According to DFT-HSE06, Si on Hf's site next to Y on Hf's site in monoclinic HfO2 [P21/c] (charge 0, spin 1/2, about C1 symmetry, nucleus: O with 3 Hf at 2.12 to 2.16 Å and 1 O at 2.13 Å, with the most spin) (remark: a lower, rearranged state exists) has an isotropic ¹⁷O hyperfine coupling a of -76.2 MHz, an axial ¹⁷O hyperfine coupling b (A∥ = a + 2b) of -82.2 MHz, a quadrupole coupling eQVzz/h of ¹⁷O of -7.08 MHz, a field-gradient asymmetry η of 0.20, a net spin on the atom (in its Voronoi cell) of 0.500 electrons and a net s spin on the atom (in its PAW sphere) of 0.013 electrons.

According to r²SCAN on HSE06 geometries, C on O's site next to Ga on Al's site in α-Al2O3 [R-3c] (charge 0, spin 1, about C1 symmetry, nucleus: O with 4 Al at 1.86 to 2.06 Å, 2.6 Å from the atom with the most spin) (remark: in a test radical the isotropic part was over 25% off the all-electron value) has an isotropic ¹⁷O hyperfine coupling a of -17.2 MHz and an axial ¹⁷O hyperfine coupling b (A∥ = a + 2b) of -5.50 MHz.